DFT results

Compound  Space group  Theory  Result
Eu2PdSi3  P6/mmm  r2SCAN meta-GGA  mean phonon frequency (Eu) 92 cm-1; mean phonon frequency (Pd) 124 cm-1; mean phonon frequency (Si) 271 cm-1
Cs2Cu2TiSe4  P4_2/mcm  r2SCAN+rVV10  vibrational free energy (50 K) 24 meV/atom; vibrational free energy (100 K) 18 meV/atom; vibrational free energy (200 K) -8 meV/atom; vibrational free energy (298 K) -45 meV/atom; vibrational free energy (600 K) -202 meV/atom; vibrational free energy (1000 K) -469 meV/atom